DFT results

crystal; space group; system; method; result
Sc2BC2; I4/mmm; neutral Sc vacancy, 25-atom cell; PBEsol; density of states within about 0.4 eV of the Fermi level 0.361 states/eV per atom
Ti2SiGe; Pmmm, No. 47; -; LDA; density of states within about 0.4 eV of the Fermi level 0.645 states/eV per atom
fcc nickel hydride; -; neutral V_{H}, 32-atom host supercell; r²SCAN+rVV10; density of states within about 0.4 eV of the Fermi level 0.514 states/eV per atom
Bi2SnMg; R3m, No. 160; -; SCAN; density of states within about 0.4 eV of the Fermi level 0.249 states/eV per atom
NbMo2TaS8; P-6m2; neutral S-on-Mo antisite, 36-atom cell; LDA; density of states within about 0.4 eV of the Fermi level 0.417 states/eV per atom
shandite-type Pb2Co3S2; -; Al_{Pb} (8-fold site), Al doping level: 25%; LDA; "density of states within about 0.4 eV of the Fermi level 0.715 states/eV per atom; net spin moment of the cell 0.000 μB; largest spin moment on one atom 0.000 μB; spin polarisation near the Fermi level 3.05 %"
L12 MnPt3; Pm-3m; neutral Mn vacancy, 32-atom cell; PBE; "density of states within about 0.4 eV of the Fermi level 0.889 states/eV per atom; spin polarisation near the Fermi level 24.50 %; net spin moment of the cell 28.8 μB; largest spin moment on one atom 3.838 μB"
Ti2GeSi3; P2; -; r²SCAN+SOC; density of states within about 0.4 eV of the Fermi level 0.340 states/eV per atom